Calculated properties

hydroxylated (001) surface of monoclinic HfO2 with 7.6 bridging OH groups per nm², C atom (in C11H24HfN3; bonded to H, 2 C and Hf; one of 5 alike) of reacted HfCp(NMe2)3 (turned into C11H24HfN3 (with H from the slab, on Hf and O)), θ = 0.95 nm⁻² / HSE06 ΔSCF on r2SCAN+rVV10 geometries (remark: its lab check passed, but had no case like this; other products may be lower) / E_B(C 1s) (adsorbate-free surface E_vac = 0, calibrated to one experimental line) 290.17 eV
bare 4H-SiC(11-20), C atom (in C2H3O2; bonded to 2 O and C, and to C of the surface) of reacted acetic acid (split into C2H3O2 (on C and Si) and H (on C)), coverage 0.93 per nm² / HSE06 ΔSCF on r2SCAN+rVV10 geometries (remark: other products may be lower) / E_B(C 1s) (adsorbate-free surface E_vac = 0, calibrated to one experimental line) 293.53 eV / C 1s CLS relative to the substrate component 5.63 eV
clean m-ZrO2(-111), C atom (bonded to 2 H and 2 C) of intact adsorbed EtCOOH, θ = 0.75 nm⁻² / HSE06 ΔSCF on r2SCAN+rVV10 geometries (remark: its lab check passed, but had no case like this; at best metastable, as a reacted form is lower; a bond of the surface opens) / E_B(C 1s) (adsorbate-free surface E_vac = 0, calibrated to one experimental line) 289.95 eV
(101)-oriented α-cristobalite SiO2 with a single-silanol surface concentration of 4.9 × 10¹⁴ cm⁻², C atom (in C10H16, which has no bond to the surface; bonded to 3 C; one of 4 alike) of reacted Sr(C5Me5)2 (split into C10H15Sr (on O) and C10H16 (with H from the slab, with no bond to the surface)), θ = 0.61 nm⁻² / r2SCAN ΔSCF on r2SCAN+rVV10 geometries (remark: its lab check passed, but had no case like this; other products may be lower) / E_B(C 1s) (adsorbate-free surface E_vac = 0, calibrated to one experimental line) 289.55 eV
Ge(100)-(2×1):H,OH with one of each on every dimer and all OH along the same edge of the row, C atom (in C2H5Zn; bonded to 3 H and C) of the adsorbed product of the step O-H* + ZnEt2 → O-ZnEt* + C2H6, θ = 0.78 nm⁻² / HSE06 ΔSCF on r2SCAN+rVV10 geometries (remark: its lab check passed, but had no case like this; the product may have lower forms) / E_B(C 1s) (adsorbate-free surface E_vac = 0, calibrated to one experimental line) 289.40 eV
hydroxylated α-Al2O3 (0001) facet with bridge-bonded OH at a surface concentration of 15.3/nm², C atom (in a molecule with no bond to the surface; bonded to 3 H and C; one of 2 alike) of intact adsorbed Ru(EtCp)2, θ = 0.73 nm⁻² / HSE06 ΔSCF on r2SCAN+rVV10 geometries (remark: its lab check passed, but had no case like this) / E_B(C 1s) (adsorbate-free surface E_vac = 0, calibrated to one experimental line) 289.32 eV
Si(100)-(2×1), with one H on each dimer atom, C atom (in C4H12N2Sb; bonded to 3 H and N; one of 4 alike) of the adsorbed product of the step Si-H* + Sb(NMe2)3 → Si-Sb(NMe2)2* + HNMe2, coverage 0.85 per nm² / r2SCAN ΔSCF on r2SCAN+rVV10 geometries (remark: its lab check passed, but had no case like this; the product may have lower forms; less sure, as electrons probably drifted into a level that the hole pulls down) / E_B(C 1s) (adsorbate-free surface E_vac = 0, calibrated to one experimental line) 289.98 eV
adsorbate-free Cu (111) facet, C atom (bonded to 3 H and Si; one of 3 alike) of intact adsorbed SiMe3(NH2), θ = 1.14 nm⁻² / PBEsol ΔSCF on r2SCAN+rVV10 geometries (remark: its lab check passed, but had no case like this; the hole is probably overscreened in this small cell) / C 1s binding energy (referenced to the Fermi level, calibrated to one measured line) 284.28 eV
AlN(10-10) slab with each top Al terminated by a single NH2 and each top N by a single H, C atom (in C2H8AlN2; bonded to 3 H and C) of the adsorbed product of the step N-AlEt2* + N2H4 → N-AlEt(NHNH2)* + C2H6 (earlier: AlEt3 monomer binds at N-H and loses Et as C2H6), θ = 1.08 nm⁻² / PBEsol ΔSCF on r2SCAN+rVV10 geometries (remark: its lab check passed, but had no case like this; the product may have lower forms) / E_B(C 1s) (adsorbate-free surface E_vac = 0, calibrated to one experimental line) 288.89 eV